Calculated properties

Crystal & Space group & Case & measured & Theory & Remark & Result \\
\hline
intermetallic Sr2IrAuIn4 & Amm2 & V(Ir)[0], 32-atom cell, from the pure elements & - & DFT (PBEsol) & - & formation enthalpy 0.83 eV \\
Hf3Rh2PdGaAl2 & Cm & - & - & hybrid DFT (HSE06) & - & density of states within about 0.4 eV of the Fermi energy 0.280 states/eV per atom \\
intermetallic Fe7Co & I4/mmm & V(Fe)[0] (site 1 of 3), 32-atom cell & - & DFT (r2SCAN) & - & density of states within about 0.4 eV of the Fermi energy 0.606 states/eV per atom; spin polarisation in the vicinity of the Fermi level -55.82 %; net spin magnetic moment per cell 79.6 Bohr magnetons; max. atomic spin moment ms 2.933 Bohr magnetons \\
intermetallic La3Ag2Ga4 & C2/m & - & - & PET-OMat-S (machine-learned potential) & - & volume 24.0 A^3/atom \\
Ti2NbGe2 & P4/mbm & (100) surface, 6.8 Å film & - & r²SCAN+D3(BJ) & - & vacuum work function 4.08 eV \\
intermetallic NbNi2 & Cmcm & (001) face, 11.0 Å film & - & vdW-DF3-opt1 & - & vacuum work function 4.80 eV \\
NbWV2O8 & Cm & Cl substituting for O (site 4 of 8), 1 in 24 & - & DFT (LDA) & - & density of states within about 0.4 eV of the Fermi energy 0.447 states/eV per atom; spin polarisation in the vicinity of the Fermi level 58.45 %; net spin magnetic moment per cell 14.65 Bohr magnetons; max. atomic spin moment ms 2.123 Bohr magnetons \\
silicon(IV) oxide & R-3 & Ge(Si), 1 in 12 & undoped SiO2 (phase not stated): band gap 8.95 eV & hybrid DFT (HSE06) & - & calculated largest gap near EF 7.209 eV; calculated highest occupied to lowest unoccupied eigenvalue gap 7.209 eV \\
La2Ru2GeSi & P4mm & - & - & DFT (PBEsol) & - & density of states within about 0.4 eV of the Fermi energy 0.700 states/eV per atom; G_VRH 40.03 GPa; Young's modulus (Voigt–Reuss–Hill average) 102.8 GPa; second-order elastic constant C11 181.0 GPa; second-order elastic constant C12 77.08 GPa; second-order elastic constant C13 40.81 GPa \\
LuScCF2 & C2/m & - & - & DFT (PBEsol) & - & bulk modulus 87 GPa \\
La3SeO3 & R-3 & neutral La interstitial, 28-atom cell, from the pure elements & - & MS-PBEl & doubtful: it includes the strain energy of another functional's geometry & formation enthalpy 4.46 eV \\
elemental selenium & Pm-3m & (111) face, 6.4 Å film & - & DFT (r2SCAN) & - & avg. NN distance rNN 2.655 Å; geometric slab thickness excluding atomic radii 4.146 Å; shortest interatomic distance 2.655 Å \\